Simulation summary

Sr₂Ga₂Al₂TeS₇ (Cm, no. 8), +1.2% strain applied along the [100] axis; HSE06; theoretical VBM–CBM gap 3.79 eV
Sr₂Na₂AsPO₈ (Amm2, no. 38); HSE06; theoretical VBM–CBM gap 5.52 eV
Ga₂BAlN₃As (Pm, no. 6); PBEsol; mean atomic volume 11.8 Å³/atom
VP₄ (C2/c, no. 15), -1.6% biaxial strain parallel to (100); PET-OMat-S (machine-learned potential) (remark: without LO-TO splitting); highest optical phonon frequency at Γ 476 cm^-1
LaCu5 (F-43m); PET-OMat-S (machine-learned potential); G_Hill 18.62 GPa; VRH-averaged elastic modulus E 52.40 GPa; elastic stiffness constant C11 119.2 GPa; elastic stiffness constant C12 81.34 GPa; elastic stiffness constant C44 18.43 GPa; νH 0.407
WRuAl₂ (P4/mmm, no. 123); PET-OMat-S (machine-learned potential); lowest optical phonon frequency at Γ (imaginary shown as negative) -93.60 cm^-1
TiTe₃ (P2₁/m, no. 11), at 4 GPa; HSE06+D3(BJ); mean atomic volume 23.1 Å³/atom
Ga₃AlSb₄ (Amm2, no. 38), -1.2% strain applied along the [001] axis; PBEsol; E_strained − E_unstrained 0.729 meV atom⁻¹; uniaxial normal stress (compression negative) -0.670 GPa